{"formula": "Mn substituting for Ti at the coincidence interface of C54 TiSi2(001) with Ti-terminated TiN(111)", "case": "one solute atom per 1.38 nm², matched at 7:19 surface cells, rotated by 4.2°, TiN strained by -3.1% and -3.6%, with a the shortest axis and c the longest", "xc": "PBEsol", "remark": "the same calculation in r2SCAN missed its lab check; an idealized interface, with no sites tried inside the TiN; the host has moments that may be an artifact; the interface was relaxed in a higher electronic state; the conductor would break within itself first", "Rice-Wang change in the work of separation per solute atom (negative if embrittling) (solute on the TiSi2 fracture surface) [eV]": 0.03}
{"formula": "amorphous ternary oxide containing indium and zinc in a mole ratio of 1 to 1", "case": "Zn atom (bonded to 4 O at 1.91 to 2.05 Å), quenched structure 7, no defects", "xc": "HSE06 on r2SCAN geometries", "remark": "such values missed their lab check; a learned potential made the glass", "quadrupole coupling C_Q of ⁶⁷Zn [MHz]": 26.6}
{"formula": "titanium aluminum carbide Ti2AlC", "sg": "No. 194", "case": "one Cl atom captured by the Ti monovacancy, 3-fold Ti-coordinated Cl, one Al transferred from the Al to the Ti sublattice, relative to the defect-free host, chemical potentials from gaseous Cl2 and pure Ti", "xc": "RPBE on rescaled r2SCAN geometries", "remark": "not checked against measurements", "solution energy (without zero-point energy) [eV]": 1.93, "solution energy (with zero-point energy from r2SCAN) [eV]": 1.95}
{"formula": "(101) surface of α-cristobalite SiO2 with 4.9 Q³ silanols/nm²", "case": "band of the Si-O stretch of OH bonded to Si (mixed with the bend of OH bonded to Si; motion of the slab's own bonds; 6 modes per cell) at the reacting site before the step Ru(chd)(CO)3 → Ru(chd)(CO)2* + CO (chd = 1,3-cyclohexadiene), 1.6 nm² per periodic cell", "xc": "r2SCAN+rVV10", "mean length of the stretching bonds [Å]": 1.630, "Cartesian force constant between the bond's two atoms (along the bond) [eV/Å²]": 26.3, "share of the named motion in the band [%]": 55}
{"formula": "anatase TiO2(101) fluorinated to 5.2 terminal and 5.2 bridging F per nm²", "case": "C atom (bonded to H and 2 C; one of 3 alike) of intact adsorbed pyridine, adsorbate coverage of 0.86 per nm²", "xc": "r2SCAN on r2SCAN+rVV10 geometries", "Bader charge of C (ground state) [e]": 0.12, "Bader charge of C (with the core hole, counting its charge) [e]": -1.21, "adsorbate's gain of Bader electrons with the core hole (which overstates the charge transfer)": 0.14, "range of the initial-state C 1s shifts over the like atoms (highest less lowest) [eV]": 0.33}
{"formula": "the reaction Rh(Me-amd)(CO)2* → Rh(CH3NC(CH3)NCH2)(CO)2* + H* on Rh(111) precovered with 11.4 Al per nm²", "case": "1.57 nm² cell, Me-amd: N,N'-dimethylacetamidinate", "xc": "harmonic transition-state theory on optB88-vdW//rev-vdW-DF2", "remark": "the same calculation in rev-vdW-DF2 missed its lab check on clean surfaces' barriers; the layer has a lower arrangement that the search missed; the surface itself rearranges; the search may have missed a lower arrangement of the layer; may be too fast, as any rise to the separated fragments isn't counted", "log10 of the reaction probability per collision from the gas (300 °C)": 0.0}
{"formula": "clean InN(0001) surface with indium adatoms in a (2×2) arrangement", "case": "reaction Al(CH3)3(g) → Al(CH3)2* + CH3* (dissociative adsorption; Al(CH3)2 goes to the In rest atom and CH3 to the In adatom) at an adatom and the nearest rest atom (bare In and bare In), in-plane supercell area 1.30 nm²", "xc": "RPBE//r2SCAN+rVV10", "remark": "r2SCAN+rVV10 missed its lab check on barriers; its electronic state is in doubt", "transition-state energy (relative to the separated reactants) [eV]": 0.27}
{"formula": "a-Nb2O5", "case": "one N2 molecule, most stable location in one simulation box, center-to-nearest-atom distance in undisturbed glass: 2.73 Å, shortest contact: N···O 2.66 Å", "xc": "r2SCAN on r2SCAN+rVV10 geometries", "remark": "not checked against measurements; a learned potential made the glass", "solution energy (from the free gas, negative if bound) [eV]": 0.40}
{"formula": "sinoite (Si2N2O)", "case": "P–Al defect pair (P_Si–Al_Si), charge +1, spin 1/2, about C1 symmetry, nucleus: O with 2 Si at 1.62 Å, 2.68 Å from the atom with the most spin", "xc": "DD-PBE0 on HSE06 geometries", "isotropic ¹⁷O hyperfine coupling a [MHz]": -5.87, "axial ¹⁷O hyperfine coupling b (A∥ = a + 2b) [MHz]": -5.05, "quadrupole coupling eQVzz/h of ¹⁷O [MHz]": -5.47, "net spin on the atom (in its Voronoi cell) [electrons]": 0.026}
{"formula": "the transition state of the gas-phase protolysis Nb((CH3)3CN)(N(CH3)2)3 + CH3OH → Nb((CH3)3CN)(N(CH3)2)2(CH3O) + HN(CH3)2", "case": "singlet path", "xc": "ωB97X-D3(BJ)", "Nb-N distance (breaking bond) [Å]": 2.18, "Nb-N Mayer bond order (breaking bond)": 0.64, "H-O distance (breaking bond) [Å]": 1.14, "H-O Mayer bond order (breaking bond)": 0.59, "Nb-O distance (forming bond) [Å]": 2.40, "Nb-O Mayer bond order (forming bond)": 0.34}
{"formula": "ZrSiO4", "sg": "No. 141", "case": "Cu at the Si position (Cu_Si)", "xc": "r2SCAN with HSE06 band edges", "remark": "this method missed its lab check", "highest stable charge [e]": 1, "lowest stable charge [e]": -3}
{"formula": "wurtzite-type Al0.67Sc0.33N(0001) capacitor with Ti-terminated TiN(111) electrodes at zero bias", "case": "8 cation planes thick, ordered alloy with zigzag chains of the rarer cation, rock-salt TiN strained to fit the film, abrupt single-domain model, with 1/3 H added for each outermost cation at its top interface, polarized away from the top interface, at the interface that the polarization points away from", "xc": "r2SCAN+rVV10", "remark": "not checked against measurements; the electrode is strained by up to 5.6%", "areal density of contacts from the film's Al to the electrode's Ti [per nm²]": 14.5, "shortest length of contacts from the film's Al to the electrode's Ti [Å]": 2.67, "mean length of contacts from the film's Al to the electrode's Ti [Å]": 2.91, "areal density of contacts from the film's Sc to the electrode's Ti [per nm²]": 14.5, "shortest length of contacts from the film's Sc to the electrode's Ti [Å]": 2.75, "mean length of contacts from the film's Sc to the electrode's Ti [Å]": 3.24}
{"formula": "diamond cubic Si", "sg": "No. 227", "case": "Te–Ge defect pair (Te_Si–Ge_Si), charge +1, spin 1/2, about C3v symmetry, nucleus: Si with 4 Si at 2.35 to 2.36 Å, 8.17 Å from the atom with the most spin, mean of 6 alike", "xc": "HSE06", "remark": "probably depends on the cell's size; sensitive to the k-mesh; the isotropic part lacks core polarization", "isotropic ²⁹Si hyperfine coupling a [MHz]": -16.5, "axial ²⁹Si hyperfine coupling b (A∥ = a + 2b) [MHz]": -0.24}
{"formula": "Ir(111), with a quarter layer of O in fcc hollows (2×2)", "case": "C atom (bonded to H and 2 C; one of 2 alike) of intact adsorbed (1,3-cyclohexadiene)(methylcyclopentadienyl)iridium, coverage 0.98 per nm²", "xc": "PBEsol ΔSCF on r2SCAN+rVV10 geometries", "remark": "its lab check passed, but had no case like this; partly dissociated, with a bond stretched by over 18%; a bond of the surface opens", "core-level C 1s binding energy (from the Fermi level, calibrated to one measured line) [eV]": 283.29}
{"formula": "reaction Ru(cymene)(tmm)* → Ru(cyclo[C(CH(CH3)2)CHCHC(CH2)CHCH])(tmm)* + H* on Ru(0001) precovered with 5.0 O per nm²", "case": "1.59 nm² cell, cymene: p-cymene, tmm: trimethylenemethane", "xc": "harmonic transition-state theory on rev-vdW-DF2", "remark": "this method missed its lab check on clean surfaces' barriers; any barrier to entering the layer is left out; may be too fast, as any rise to the separated fragments isn't counted", "log10 of the reaction probability per collision from the gas (300 °C, if the layer doesn't block it)": 0.0}
{"formula": "rock-salt ZrN", "case": "vacancy–In defect pair (V_Zr–In_Zr), at the energy minimum of the migration path", "xc": "r2SCAN", "remark": "a rival form or path lies close; not checked against measurements", "lowest principal value of the elastic dipole (positive if it expands the crystal) [eV]": -3.6, "middle principal value of the elastic dipole (positive if it expands the crystal) [eV]": -2.0, "highest principal value of the elastic dipole (positive if it expands the crystal) [eV]": -2.0}